Simulation summary

Q: What does optB88-vdW//rev-vdW-DF2 give for N₂ on the (0001) surface of ruthenium (remark: the same calculation in rev-vdW-DF2 missed its lab check on binding energies)?
A: The adsorption free energy in the harmonic approximation at 200 °C and 10 Pa is 0.37 eV, the adsorption free energy in the harmonic approximation at 300 °C and 10 Pa is 0.59 eV and the adsorption free energy in the harmonic approximation at 400 °C and 10 Pa is 0.81 eV.

Q: What does r2SCAN+rVV10//rev-vdW-DF2 give for Al(CH3CH(CH2)CH3)2(EtCp) adsorbed on Al/Ir-terminated IrAl(110) (remark: the same calculation in rev-vdW-DF2 missed its lab check on binding energies)?
A: The adsorption free energy in the harmonic approximation at 200 °C and 10 Pa is -2.29 eV, the adsorption free energy in the harmonic approximation at 300 °C and 10 Pa is -1.92 eV and the adsorption free energy in the harmonic approximation at 400 °C and 10 Pa is -1.56 eV.